Calculated properties

crystal  space group  theory  volume [Å³ per atom]
MgHgSn2P4  I-4  r²SCAN  25.2